Relaxed structures from a DFT study of the reaction N-H* + [Cu(iPr-amd)]2 → N-Cu2(iPr-amd)* + HiPr-amd (first ligand exchange; iPr-amd = N,N'-diisopropylacetamidinato) on β-Si3N4(0001) with 6.0 NH2 and 6.0 NH per nm²

They can include metastable forms, forms that only their symmetry keeps from distorting, and reference structures, such as a clean host or a free molecule. Many lattices were held, and may come from another functional. Learned potentials proposed many of the starting structures, and made any amorphous part.

A slab (16 C, 2 Cu, 79 H, 73 N and 45 Si atoms), relaxed in r2SCAN+rVV10 with the first 60 atoms held:
215
Lattice="13.1581 0 0 -6.5791 11.3953 0 0 0 27.5" pbc="T T F"
H 10.907 0.976 6
H 6.859 1.361 6
H 1.971 1.461 6
H 4.328 4.775 6
H 0.28 5.159 6
H 8.55 5.26 6
H -2.251 8.573 6
H 6.859 8.958 6
H 1.971 9.058 6
H 4.546 1.866 6.36
H -0.657 2.727 6.36
H 9.268 3.005 6.359
H -2.033 5.664 6.36
H 5.922 6.525 6.36
H 2.69 6.803 6.359
H 4.546 9.463 6.36
H -0.657 10.323 6.36
H -3.89 10.602 6.359
N 8.772 0 7.197
Si 10.487 0.212 7.197
Si 7.731 1.378 7.197
Si 1.52 2.207 7.197
N -0.203 2.392 7.197
N 4.609 2.426 7.197
N 8.752 2.779 7.197
N 2.193 3.798 7.197
Si 3.908 4.011 7.197
Si 1.152 5.177 7.197
Si 8.099 6.006 7.197
N -1.97 6.225 7.197
N 6.376 6.19 7.197
N 2.173 6.577 7.197
N -4.386 7.597 7.197
Si -2.672 7.809 7.197
Si 7.731 8.975 7.197
Si 1.52 9.804 7.197
N -0.203 9.989 7.197
N 4.609 10.023 7.197
N -4.406 10.375 7.197
N 4.386 0 8.649
N 10.985 1.02 8.649
N 1.97 1.372 8.649
N 6.782 1.406 8.649
Si 5.059 1.591 8.649
Si -1.152 2.42 8.649
Si 9.251 3.586 8.649
N -2.193 3.798 8.649
N 4.406 4.818 8.649
N 0.203 5.205 8.649
N 8.549 5.171 8.649
Si -1.52 5.39 8.649
Si 5.427 6.218 8.649
Si 2.672 7.384 8.649
N 4.386 7.597 8.649
N -2.173 8.617 8.649
N 1.97 8.969 8.649
N 6.782 9.003 8.649
Si 5.059 9.188 8.649
Si -1.152 10.017 8.649
Si -3.908 11.183 8.649
N 8.773 0 10.127
Si 10.494 0.2 10.101
Si 7.739 1.39 10.1
Si 1.505 2.208 10.102
N -0.219 2.393 10.095
N 4.616 2.413 10.095
N 8.761 2.793 10.095
N 2.192 3.799 10.132
Si 3.913 3.998 10.102
Si 1.158 5.189 10.103
Si 8.084 6.006 10.101
N -1.962 6.212 10.096
N 6.359 6.19 10.095
N 2.181 6.589 10.094
N -4.386 7.597 10.13
Si -2.665 7.797 10.1
Si 7.739 8.988 10.101
Si 1.507 9.805 10.1
N -0.219 9.989 10.094
N 4.617 10.009 10.094
N -4.398 10.39 10.095
N 4.388 0.001 11.65
N 10.994 1 11.552
N 1.954 1.377 11.557
N 6.795 1.42 11.551
Si 5.077 1.588 11.556
Si -1.164 2.407 11.557
Si 9.243 3.6 11.559
N 4.411 4.801 11.557
N 0.214 5.219 11.558
N 8.528 5.174 11.556
Si -1.506 5.385 11.558
Si 5.414 6.207 11.555
Si 2.666 7.4 11.555
N 4.385 7.596 11.647
N -2.168 8.602 11.554
N 1.951 8.971 11.551
N 6.794 9.017 11.553
Si 5.074 9.183 11.555
Si -1.16 10.007 11.556
Si -3.91 11.2 11.556
N 10.963 3.798 11.652
N -0.154 2.427 12.937
N 4.561 2.454 12.936
N 8.75 2.724 12.943
N 6.418 6.22 12.938
N -2.02 6.252 12.94
N 2.175 6.524 12.937
N -0.157 10.014 12.94
N 4.566 10.045 12.937
N -4.405 10.326 12.939
Si 10.48 0.222 13.015
Si 7.724 1.355 13.014
Si 1.539 2.213 13.017
Si 3.899 4.027 13.02
Si 1.145 5.163 13.019
Si 8.112 6.012 13.015
Si -2.687 7.824 13.011
Si 7.722 8.965 13.014
Si 1.541 9.806 13.014
N 2.194 3.801 13.187
N 8.768 7.6 13.177
N 2.197 11.393 13.163
H 4.144 1.82 13.619
H 9.526 2.643 13.603
H -0.492 3.109 13.617
H -2.454 5.619 13.616
H 2.931 6.483 13.622
H 6.079 6.902 13.618
H 4.132 9.416 13.615
H -3.643 10.266 13.617
H -0.476 10.724 13.605
N 10.92 1.13 14.406
N 6.71 1.258 14.404
N 2.098 1.378 14.429
N 4.343 4.926 14.43
N 0.142 5.096 14.43
N 8.681 5.179 14.415
N -2.249 8.737 14.417
N 6.725 8.892 14.422
N 2.116 8.981 14.414
H 1.802 0.417 14.541
H 11.899 1.356 14.525
H 6.046 2.009 14.538
H 8.403 4.212 14.519
H -0.53 5.844 14.544
H -1.269 8.98 14.498
H 5.327 5.123 14.56
H 1.79 8.034 14.555
H 6.047 9.628 14.57
H 10.494 0.848 15.282
H 7.175 1.007 15.271
H 2.002 1.906 15.287
H 3.913 4.597 15.286
H 0.656 4.933 15.287
H 8.604 5.686 15.287
H -2.611 8.347 15.279
H 7.218 8.652 15.273
H 2.052 9.52 15.274
H 10.393 3.237 15.756
H 4.243 8.305 15.923
H -0.174 8.089 16.17
H 7.49 3.174 16.263
H 0.243 0.388 16.568
H -2.045 4.56 16.677
H 5.374 1.944 16.785
C 10.584 3.606 16.765
H 5.159 7.14 16.895
H 1.364 7.561 16.856
C 4.517 8.026 16.943
H -1.724 9.994 16.892
H -0.772 2.548 17.044
H 6.247 4.175 17.034
H 4.534 0.314 17.071
C 0.304 7.724 17.081
H 6.171 9.337 17.124
C 6.925 3.329 17.186
H 9.628 3.792 17.262
H -0.141 6.758 17.343
H 3.601 7.752 17.481
C -1.553 10.858 17.535
C 11.544 0.192 17.629
C -0.107 0.321 17.606
N 7.036 0.92 17.612
Cu 8.903 1.165 17.626
N 10.779 1.29 17.587
C 6.138 2.086 17.565
C 11.421 2.616 17.561
N 4.408 10.376 17.633
C 5.233 9.161 17.664
C -0.068 11.083 17.704
Cu 2.568 10.175 17.781
N 0.722 10.028 17.899
H 7.626 3.594 17.986
H 0.234 1.212 18.128
H -6.199 10.86 18.064
C 0.159 8.714 18.233
H -0.905 8.809 18.47
H -2.045 10.665 18.493
C 5.442 2.317 18.906
H 4.815 3.213 18.866
C -1.513 3.132 18.982
H -1.032 4.115 18.973
H 6.169 7.857 19.135
C 5.553 8.761 19.104
H 4.81 1.476 19.196
H 1.928 8.061 19.295
H 10.678 3.226 19.489
C 0.855 8.182 19.484
H -0.897 2.448 19.572
H 4.62 8.561 19.642
H 6.076 9.558 19.639
H 6.196 2.458 19.687
H 0.445 7.209 19.772
H 0.74 8.877 20.319

A slab (8 C, 2 Cu, 61 H, 71 N and 45 Si atoms), relaxed in r2SCAN+rVV10 with the first 60 atoms held:
187
Lattice="13.1581 0 0 -6.5791 11.3953 0 0 0 27.5" pbc="T T F"
H 10.907 0.976 6
H 6.859 1.361 6
H 1.971 1.461 6
H 4.328 4.775 6
H 0.28 5.159 6
H 8.55 5.26 6
H -2.251 8.573 6
H 6.859 8.958 6
H 1.971 9.058 6
H 4.546 1.866 6.36
H -0.657 2.727 6.36
H 9.269 3.005 6.359
H -2.033 5.664 6.36
H 5.922 6.525 6.36
H 2.689 6.803 6.359
H 4.546 9.463 6.36
H -0.657 10.323 6.36
H -3.89 10.602 6.359
N 8.772 0 7.197
Si 10.487 0.212 7.197
Si 7.731 1.379 7.197
Si 1.52 2.207 7.197
N -0.203 2.392 7.197
N 4.609 2.426 7.197
N 8.752 2.779 7.197
N 2.193 3.798 7.197
Si 3.908 4.011 7.197
Si 1.152 5.177 7.197
Si 8.099 6.006 7.197
N -1.97 6.225 7.197
N 6.376 6.191 7.197
N 2.173 6.577 7.197
N -4.386 7.597 7.197
Si -2.672 7.809 7.197
Si 7.731 8.975 7.197
Si 1.52 9.804 7.197
N -0.203 9.989 7.197
N 4.609 10.023 7.197
N -4.406 10.375 7.197
N 4.386 0 8.649
N 10.985 1.02 8.649
N 1.97 1.372 8.649
N 6.783 1.406 8.649
Si 5.059 1.591 8.649
Si -1.152 2.42 8.649
Si 9.251 3.586 8.649
N -2.193 3.799 8.649
N 4.406 4.818 8.649
N 0.203 5.205 8.649
N 8.549 5.171 8.649
Si -1.52 5.389 8.649
Si 5.427 6.218 8.649
Si 2.672 7.384 8.649
N 4.386 7.597 8.649
N -2.173 8.617 8.649
N 1.97 8.969 8.649
N 6.782 9.003 8.649
Si 5.059 9.188 8.649
Si -1.152 10.017 8.649
Si -3.908 11.183 8.649
N 8.776 0.001 10.113
Si 10.497 0.197 10.1
Si 7.743 1.385 10.088
Si 1.505 2.211 10.099
N -0.219 2.396 10.094
N 4.615 2.414 10.093
N 8.757 2.794 10.098
N 2.194 3.799 10.13
Si 3.914 4.001 10.102
Si 1.16 5.19 10.101
Si 8.084 6.004 10.102
N -1.961 6.21 10.097
N 6.36 6.188 10.095
N 2.182 6.589 10.094
N 8.771 7.594 10.13
Si -2.666 7.796 10.102
Si 7.736 8.984 10.101
Si 1.514 9.803 10.106
N -0.216 9.995 10.096
N 4.622 10.008 10.096
N -4.402 10.387 10.092
N 6.788 1.409 11.536
Si 5.069 1.585 11.549
Si -1.166 10.01 11.548
Si -3.917 11.2 11.548
N 4.376 0.002 11.638
N 11 0.997 11.551
N 1.952 1.378 11.553
Si -1.163 2.404 11.557
Si 9.237 3.599 11.564
N 4.421 4.793 11.56
N 0.216 5.207 11.555
N 8.53 5.175 11.56
Si -1.502 5.378 11.556
Si 5.416 6.206 11.558
Si 2.662 7.407 11.557
N 4.386 7.591 11.646
N -2.179 8.604 11.558
N 1.966 8.981 11.552
N 6.796 9.017 11.557
Si 5.073 9.178 11.56
N 10.957 3.792 11.659
N -0.156 2.419 12.938
N 4.574 2.443 12.948
N -2.006 6.248 12.939
N 6.425 6.223 12.94
N 2.169 6.52 12.93
N -0.156 10.02 12.916
N 4.574 10.036 12.949
N -4.405 10.325 12.935
Si 10.489 0.212 13.012
Si 7.751 1.32 12.961
Si 1.536 2.209 13.015
N 8.725 2.722 12.955
Si 3.905 4.025 13.024
Si 1.15 5.157 13.018
Si 8.118 6.016 13.019
Si -2.678 7.813 13.015
Si 7.721 8.963 13.02
Si 1.539 9.774 13.059
N 2.208 11.377 13.101
N 2.201 3.792 13.182
N -4.382 7.606 13.184
H 4.103 1.817 13.605
H 9.507 2.629 13.611
H -0.494 3.099 13.622
H -2.43 5.618 13.622
H 2.892 6.533 13.648
H 6.082 6.904 13.619
H 4.119 9.416 13.624
H -3.668 10.339 13.636
H -0.694 9.987 13.773
H 6.152 0.517 14.448
N 10.899 1.136 14.408
N 2.1 1.37 14.424
N 4.351 4.916 14.434
N 0.149 5.071 14.426
N 8.696 5.18 14.414
N 6.73 8.895 14.429
N 6.788 1.315 14.467
H 6.182 2.137 14.493
H 8.423 4.213 14.525
N -2.187 8.659 14.461
N 1.997 9.041 14.502
H 1.737 0.437 14.566
H 11.875 1.353 14.556
H 5.328 5.141 14.565
H -0.526 5.811 14.562
H 1.726 8.071 14.608
H 6.034 9.616 14.563
H -1.249 8.468 14.801
H -2.838 8.53 15.225
H 10.445 0.836 15.267
H 2.024 1.92 15.271
H 3.918 4.604 15.293
H 0.651 4.87 15.282
H 8.644 5.687 15.287
H 7.194 8.649 15.292
Cu 7.971 1.114 15.953
Cu 2.333 9.998 16.019
H 10.185 3.469 16.083
H 7.631 3.559 16.55
H 4.874 8.874 16.576
C 10.339 3.487 17.166
H 2.683 7.89 17.343
N 9.049 1.401 17.446
H 11.284 2.974 17.367
H 10.44 4.531 17.483
H 5.72 10.087 17.549
C 7.867 3.542 17.62
C 5.087 9.195 17.601
N 3.051 10.576 17.638
C 9.174 2.799 17.878
H 7.941 4.577 17.969
C 9.736 0.434 18.062
H 7.035 3.056 18.138
H 5.645 8.398 18.105
C 3.77 9.491 18.319
C 2.9 8.238 18.361
H 3.417 7.434 18.894
H 1.949 8.438 18.86
H 9.339 2.844 18.961
H 11.538 0.161 19.215
C 10.623 0.751 19.245
H 10.91 1.798 19.275
H 3.98 9.769 19.358
H 10.113 0.518 20.186

A slab (8 C, 2 Cu, 61 H, 71 N and 45 Si atoms), relaxed in r2SCAN+rVV10 with the first 60 atoms held:
187
Lattice="13.1581 0 0 -6.5791 11.3953 0 0 0 27.5" pbc="T T F"
H 10.907 0.976 6
H 6.859 1.361 6
H 1.971 1.461 6
H 4.328 4.775 6
H 0.28 5.159 6
H 8.55 5.26 6
H -2.251 8.573 6
H 6.859 8.958 6
H 1.971 9.058 6
H 4.546 1.866 6.36
H -0.657 2.727 6.36
H 9.269 3.005 6.359
H -2.033 5.664 6.36
H 5.922 6.525 6.36
H 2.689 6.803 6.359
H 4.546 9.463 6.36
H -0.657 10.323 6.36
H -3.89 10.602 6.359
N 8.772 0 7.197
Si 10.487 0.212 7.197
Si 7.731 1.379 7.197
Si 1.52 2.207 7.197
N -0.203 2.392 7.197
N 4.609 2.426 7.197
N 8.752 2.779 7.197
N 2.193 3.798 7.197
Si 3.908 4.011 7.197
Si 1.152 5.177 7.197
Si 8.099 6.006 7.197
N -1.97 6.225 7.197
N 6.376 6.191 7.197
N 2.173 6.577 7.197
N -4.386 7.597 7.197
Si -2.672 7.809 7.197
Si 7.731 8.975 7.197
Si 1.52 9.804 7.197
N -0.203 9.989 7.197
N 4.609 10.023 7.197
N -4.406 10.375 7.197
N 4.386 0 8.649
N 10.985 1.02 8.649
N 1.97 1.372 8.649
N 6.783 1.406 8.649
Si 5.059 1.591 8.649
Si -1.152 2.42 8.649
Si 9.251 3.586 8.649
N -2.193 3.799 8.649
N 4.406 4.818 8.649
N 0.203 5.205 8.649
N 8.549 5.171 8.649
Si -1.52 5.389 8.649
Si 5.427 6.218 8.649
Si 2.672 7.384 8.649
N 4.386 7.597 8.649
N -2.173 8.617 8.649
N 1.97 8.969 8.649
N 6.782 9.003 8.649
Si 5.059 9.188 8.649
Si -1.152 10.017 8.649
Si -3.908 11.183 8.649
N 8.776 0.001 10.113
Si 10.496 0.197 10.1
Si 7.743 1.385 10.087
Si 1.504 2.211 10.099
N -0.22 2.395 10.095
N 4.613 2.414 10.091
N 8.757 2.793 10.098
N 2.194 3.799 10.13
Si 3.913 4.001 10.101
Si 1.16 5.19 10.101
Si 8.084 6.004 10.102
N -1.962 6.21 10.097
N 6.36 6.188 10.095
N 2.182 6.59 10.095
N 8.771 7.594 10.129
Si -2.666 7.796 10.102
Si 7.736 8.984 10.101
Si 1.514 9.803 10.107
N -0.216 9.995 10.096
N 4.622 10.008 10.096
N -4.401 10.387 10.093
N 6.787 1.408 11.532
Si 5.068 1.586 11.546
Si -1.165 10.008 11.548
Si -3.917 11.2 11.549
N 4.377 0.002 11.64
N 10.997 0.997 11.554
N 1.951 1.378 11.553
Si -1.163 2.403 11.559
Si 9.237 3.598 11.566
N 4.419 4.795 11.558
N 0.215 5.205 11.554
N 8.532 5.174 11.558
Si -1.503 5.376 11.555
Si 5.417 6.206 11.558
Si 2.663 7.408 11.558
N 4.387 7.592 11.649
N -2.179 8.604 11.558
N 1.967 8.981 11.554
N 6.796 9.017 11.556
Si 5.073 9.179 11.561
N 10.957 3.791 11.66
N -0.159 2.412 12.943
N 4.569 2.445 12.943
N -2.004 6.247 12.938
N 6.427 6.218 12.94
N 2.167 6.52 12.93
N -0.157 10.011 12.919
N -4.406 10.324 12.935
Si 10.484 0.214 13.015
Si 7.75 1.32 12.957
Si 1.534 2.208 13.015
N 8.719 2.724 12.958
Si 3.901 4.027 13.021
Si 1.148 5.157 13.017
Si 8.121 6.013 13.018
Si -2.677 7.811 13.014
Si 7.723 8.96 13.017
N 4.575 10.039 12.951
Si 1.538 9.772 13.064
N 2.204 11.377 13.101
N 2.198 3.792 13.18
N -4.38 7.604 13.178
H 4.093 1.819 13.597
H 9.495 2.637 13.623
H -0.497 3.091 13.627
H -2.43 5.617 13.62
H 2.89 6.531 13.648
H 6.087 6.901 13.619
H 4.116 9.418 13.624
H -3.67 10.339 13.637
H -0.695 9.976 13.776
H 6.099 0.52 14.364
N 10.876 1.132 14.424
N 6.752 1.302 14.438
N 2.108 1.371 14.421
N 4.348 4.919 14.429
N 0.148 5.07 14.425
N 8.707 5.189 14.416
N 6.728 8.882 14.42
H 6.158 2.134 14.455
N -2.188 8.655 14.463
N 2.005 9.046 14.509
H 1.742 0.44 14.573
H 11.851 1.342 14.587
H 8.432 4.226 14.553
H 5.325 5.142 14.563
H -0.526 5.812 14.562
H 1.736 8.076 14.62
H 6.021 9.592 14.55
H -1.25 8.463 14.799
H -2.837 8.513 15.227
H 10.421 0.796 15.271
H 2.05 1.924 15.268
H 3.908 4.618 15.288
H 0.651 4.869 15.28
H 8.659 5.713 15.279
H 7.186 8.637 15.286
Cu 7.781 1.026 16.015
Cu 2.365 10.001 16.025
H 4.536 8.689 16.395
H 7.522 3.524 16.596
H 9.262 3.665 16.894
H 5.524 10.086 16.854
C 5.003 9.206 17.242
C 8.283 3.639 17.378
N 8.544 1.232 17.698
H 5.739 8.531 17.693
N 3.028 10.585 17.668
H 8.108 4.596 17.88
H 2.663 7.923 17.973
H 6.07 2.195 18.194
C 9.254 0.291 18.321
C 3.956 9.619 18.273
C 8.196 2.487 18.373
C 3.207 8.397 18.798
C 6.798 2.418 18.983
H 4.5 10.084 19.102
H 8.923 2.702 19.165
H 3.898 7.661 19.225
H 6.519 3.367 19.453
H 2.476 8.676 19.562
H 6.726 1.624 19.732
C 9.649 0.478 19.77
H 10.613 0.991 19.861
H 8.908 1.07 20.304
H 3.153 10.916 20.28

A slab (8 C, 2 Cu, 61 H, 71 N and 45 Si atoms), relaxed in r2SCAN+rVV10 with the first 60 atoms held:
187
Lattice="13.1581 0 0 -6.5791 11.3953 0 0 0 27.5" pbc="T T F"
H 10.907 0.976 6
H 6.859 1.361 6
H 1.971 1.461 6
H 4.328 4.775 6
H 0.28 5.159 6
H 8.55 5.26 6
H -2.251 8.573 6
H 6.859 8.958 6
H 1.971 9.058 6
H 4.546 1.866 6.36
H -0.657 2.727 6.36
H 9.269 3.005 6.359
H -2.033 5.664 6.36
H 5.922 6.525 6.36
H 2.689 6.803 6.359
H 4.546 9.463 6.36
H -0.657 10.323 6.36
H -3.89 10.602 6.359
N 8.772 0 7.197
Si 10.487 0.212 7.197
Si 7.731 1.379 7.197
Si 1.52 2.207 7.197
N -0.203 2.392 7.197
N 4.609 2.426 7.197
N 8.752 2.779 7.197
N 2.193 3.798 7.197
Si 3.908 4.011 7.197
Si 1.152 5.177 7.197
Si 8.099 6.006 7.197
N -1.97 6.225 7.197
N 6.376 6.191 7.197
N 2.173 6.577 7.197
N -4.386 7.597 7.197
Si -2.672 7.809 7.197
Si 7.731 8.975 7.197
Si 1.52 9.804 7.197
N -0.203 9.989 7.197
N 4.609 10.023 7.197
N -4.406 10.375 7.197
N 4.386 0 8.649
N 10.985 1.02 8.649
N 1.97 1.372 8.649
N 6.783 1.406 8.649
Si 5.059 1.591 8.649
Si -1.152 2.42 8.649
Si 9.251 3.586 8.649
N -2.193 3.799 8.649
N 4.406 4.818 8.649
N 0.203 5.205 8.649
N 8.549 5.171 8.649
Si -1.52 5.389 8.649
Si 5.427 6.218 8.649
Si 2.672 7.384 8.649
N 4.386 7.597 8.649
N -2.173 8.617 8.649
N 1.97 8.969 8.649
N 6.782 9.003 8.649
Si 5.059 9.188 8.649
Si -1.152 10.017 8.649
Si -3.908 11.183 8.649
N 8.776 0.001 10.113
Si 10.497 0.197 10.1
Si 7.743 1.385 10.087
Si 1.505 2.211 10.1
N -0.22 2.395 10.095
N 4.614 2.414 10.091
N 8.758 2.793 10.098
N 2.194 3.799 10.129
Si 3.913 4.001 10.102
Si 1.16 5.19 10.101
Si 8.084 6.004 10.102
N -1.962 6.21 10.097
N 6.36 6.188 10.095
N 2.182 6.589 10.094
N 8.771 7.594 10.129
Si -2.667 7.796 10.102
Si 7.736 8.984 10.101
Si 1.514 9.803 10.107
N -0.216 9.995 10.096
N 4.622 10.008 10.096
N -4.401 10.387 10.093
N 6.787 1.408 11.532
Si 5.068 1.586 11.547
Si -1.166 10.008 11.549
Si -3.918 11.2 11.55
N 4.377 0.002 11.641
N 10.998 0.997 11.553
N 1.95 1.378 11.554
Si -1.163 2.404 11.559
Si 9.237 3.597 11.566
N 4.419 4.795 11.558
N 0.215 5.206 11.555
N 8.532 5.174 11.559
Si -1.503 5.376 11.555
Si 5.417 6.205 11.559
Si 2.663 7.408 11.557
N 4.387 7.592 11.648
N -2.179 8.604 11.558
N 1.967 8.981 11.553
N 6.796 9.017 11.556
Si 5.073 9.179 11.56
N 10.957 3.791 11.659
N -0.159 2.413 12.943
N 4.572 2.448 12.945
N -2.005 6.247 12.938
N 6.426 6.218 12.941
N 2.168 6.521 12.929
N -0.157 10.012 12.919
N -4.406 10.323 12.936
Si 10.485 0.214 13.014
Si 7.751 1.319 12.957
Si 1.534 2.209 13.017
N 8.721 2.723 12.957
Si 3.902 4.028 13.022
Si 1.148 5.158 13.017
Si 8.12 6.012 13.02
Si -2.677 7.811 13.014
Si 7.723 8.96 13.017
N 4.574 10.038 12.951
Si 1.538 9.772 13.062
N 2.205 11.376 13.101
N 2.199 3.793 13.181
N -4.381 7.604 13.18
H 4.098 1.822 13.6
H 9.497 2.635 13.621
H -0.498 3.09 13.628
H -2.429 5.617 13.621
H 2.891 6.533 13.647
H 6.089 6.904 13.618
H 4.112 9.417 13.621
H -3.668 10.336 13.636
H -0.695 9.978 13.776
H 6.098 0.525 14.365
N 10.877 1.132 14.423
N 6.755 1.303 14.439
N 2.108 1.373 14.424
N 4.345 4.92 14.431
N 0.152 5.079 14.429
N 8.705 5.186 14.418
N 6.726 8.882 14.419
H 6.166 2.138 14.458
H 8.433 4.222 14.55
N -2.188 8.655 14.462
N 2.002 9.042 14.505
H 6.016 9.591 14.544
H 1.744 0.441 14.579
H 11.853 1.342 14.587
H 5.32 5.152 14.569
H -0.523 5.82 14.56
H 1.733 8.071 14.615
H -1.249 8.465 14.797
H -2.836 8.511 15.227
H 10.423 0.796 15.27
H 2.054 1.926 15.27
H 3.901 4.629 15.292
H 0.659 4.891 15.284
H 8.651 5.708 15.282
H 7.184 8.644 15.288
Cu 7.784 1.016 16.014
Cu 2.369 9.992 16.021
H 4.491 8.62 16.415
H 7.51 3.504 16.618
H 5.516 9.99 16.873
H 9.236 3.678 16.974
C 4.966 9.128 17.262
C 8.243 3.619 17.426
N 8.537 1.207 17.703
H 5.678 8.434 17.722
N 3.026 10.564 17.669
H 8.029 4.56 17.944
H 2.586 7.916 17.989
H 6.036 2.127 18.155
C 9.243 0.264 18.327
C 3.926 9.578 18.283
C 8.153 2.443 18.393
C 3.138 8.381 18.813
C 6.742 2.333 18.968
H 4.478 10.035 19.112
H 8.856 2.654 19.208
H 3.804 7.63 19.25
H 6.439 3.261 19.464
H 2.411 8.688 19.57
H 6.666 1.512 19.686
C 9.623 0.445 19.781
H 10.566 0.992 19.884
H 8.858 1.002 20.318
H 3.16 10.881 20.281

A slab (8 C, 2 Cu, 61 H, 71 N and 45 Si atoms), relaxed in r2SCAN+rVV10 with the first 60 atoms held:
187
Lattice="13.1581 0 0 -6.5791 11.3953 0 0 0 27.5" pbc="T T F"
H 10.907 0.976 6
H 6.859 1.361 6
H 1.971 1.461 6
H 4.328 4.775 6
H 0.28 5.159 6
H 8.55 5.26 6
H -2.251 8.573 6
H 6.859 8.958 6
H 1.971 9.058 6
H 4.546 1.866 6.36
H -0.657 2.727 6.36
H 9.268 3.005 6.359
H -2.033 5.664 6.36
H 5.922 6.525 6.36
H 2.69 6.803 6.359
H 4.546 9.463 6.36
H -0.657 10.323 6.36
H -3.89 10.602 6.359
N 8.772 0 7.197
Si 10.487 0.212 7.197
Si 7.731 1.378 7.197
Si 1.52 2.207 7.197
N -0.203 2.392 7.197
N 4.609 2.426 7.197
N 8.752 2.779 7.197
N 2.193 3.798 7.197
Si 3.908 4.011 7.197
Si 1.152 5.177 7.197
Si 8.099 6.006 7.197
N -1.97 6.225 7.197
N 6.376 6.19 7.197
N 2.173 6.577 7.197
N -4.386 7.597 7.197
Si -2.672 7.809 7.197
Si 7.731 8.975 7.197
Si 1.52 9.804 7.197
N -0.203 9.989 7.197
N 4.609 10.023 7.197
N -4.406 10.375 7.197
N 4.386 0 8.649
N 10.985 1.02 8.649
N 1.97 1.372 8.649
N 6.782 1.406 8.649
Si 5.059 1.591 8.649
Si -1.152 2.42 8.649
Si 9.251 3.586 8.649
N -2.193 3.798 8.649
N 4.406 4.818 8.649
N 0.203 5.205 8.649
N 8.549 5.171 8.649
Si -1.52 5.39 8.649
Si 5.427 6.218 8.649
Si 2.672 7.384 8.649
N 4.386 7.597 8.649
N -2.173 8.617 8.649
N 1.97 8.969 8.649
N 6.782 9.003 8.649
Si 5.059 9.188 8.649
Si -1.152 10.017 8.649
Si -3.908 11.183 8.649
N 8.776 0.001 10.114
Si 10.496 0.197 10.101
Si 7.743 1.385 10.087
Si 1.504 2.21 10.1
N -0.22 2.395 10.095
N 4.613 2.414 10.092
N 8.757 2.793 10.098
N 2.194 3.799 10.13
Si 3.913 4.001 10.102
Si 1.16 5.19 10.102
Si 8.084 6.004 10.102
N -1.962 6.21 10.097
N 6.36 6.188 10.095
N 2.182 6.589 10.095
N 8.771 7.594 10.13
Si -2.667 7.796 10.102
Si 7.736 8.984 10.101
Si 1.514 9.803 10.108
N -0.216 9.994 10.097
N 4.621 10.008 10.096
N -4.401 10.387 10.093
N 6.787 1.408 11.532
Si 5.068 1.585 11.547
Si -1.165 10.007 11.549
Si -3.917 11.199 11.549
N 4.377 0.001 11.641
N 10.997 0.998 11.554
N 1.95 1.378 11.554
Si -1.164 2.404 11.559
Si 9.237 3.598 11.566
N 4.418 4.795 11.558
N 0.216 5.206 11.555
N 8.531 5.174 11.559
Si -1.503 5.377 11.555
Si 5.416 6.206 11.558
Si 2.663 7.408 11.558
N 4.387 7.592 11.648
N -2.179 8.603 11.559
N 1.966 8.981 11.555
N 6.796 9.017 11.556
Si 5.073 9.179 11.561
N 10.957 3.791 11.659
N -0.159 2.414 12.942
N 4.568 2.444 12.943
N -2.004 6.247 12.939
N 6.426 6.218 12.939
N 2.168 6.521 12.931
N -0.157 10.011 12.92
N 4.574 10.039 12.95
N -4.405 10.323 12.935
Si 10.485 0.215 13.015
Si 7.75 1.321 12.958
Si 1.533 2.209 13.015
N 8.72 2.724 12.957
Si 3.901 4.026 13.021
Si 1.148 5.158 13.018
Si 8.12 6.011 13.02
Si -2.677 7.81 13.015
Si 7.723 8.96 13.017
Si 1.538 9.773 13.065
N 2.204 11.377 13.103
N 2.198 3.793 13.181
N -4.381 7.603 13.18
H 4.091 1.818 13.597
H 9.494 2.64 13.623
H -0.498 3.092 13.626
H -2.426 5.616 13.623
H 2.89 6.533 13.649
H 6.086 6.901 13.618
H 4.115 9.418 13.623
H -3.667 10.336 13.635
H -0.696 9.974 13.777
H 6.105 0.519 14.37
N 10.881 1.131 14.424
N 6.752 1.307 14.437
N 2.103 1.37 14.422
H 6.15 2.134 14.443
N 4.35 4.916 14.43
N 0.15 5.073 14.427
N 8.699 5.187 14.42
N 6.728 8.883 14.419
N -2.189 8.655 14.463
N 2.005 9.05 14.512
H 1.739 0.437 14.565
H 11.857 1.341 14.581
H 8.42 4.225 14.559
H 5.327 5.139 14.562
H -0.519 5.818 14.567
H 1.74 8.079 14.63
H 6.021 9.592 14.551
H -1.253 8.461 14.803
H -2.841 8.517 15.226
H 10.433 0.791 15.272
H 2.032 1.918 15.27
H 3.915 4.609 15.29
H 0.657 4.872 15.28
H 8.651 5.714 15.282
H 7.184 8.632 15.286
Cu 7.78 1.052 16.015
Cu 2.374 10.019 16.017
H 4.501 8.655 16.403
H 7.406 3.533 16.66
H 5.524 10.04 16.818
H 9.149 3.724 16.913
C 4.988 9.182 17.232
C 8.185 3.657 17.423
N 8.547 1.254 17.695
H 5.713 8.503 17.693
N 3.049 10.617 17.65
H 7.994 4.598 17.949
H 2.634 7.968 18.026
C 9.27 0.317 18.309
H 6.045 2.15 18.273
C 3.964 9.645 18.263
C 8.169 2.485 18.397
C 3.19 8.458 18.832
C 6.794 2.349 19.047
H 4.531 10.12 19.071
H 8.91 2.715 19.172
H 3.865 7.724 19.286
H 6.509 3.263 19.578
H 2.467 8.781 19.586
C 9.678 0.51 19.754
H 10.62 1.063 19.834
H 6.767 1.514 19.753
H 8.921 1.067 20.303
H 3.23 10.95 20.258
